Computed values

Hf6ZrTiO16 (Amm2) by PBE (remark: doubtful: it includes the strain energy of another functional's geometry) -> mixing enthalpy with respect to I-42m Hf3TiO8 and I-42m Hf3ZrO8 11.86 meV/atom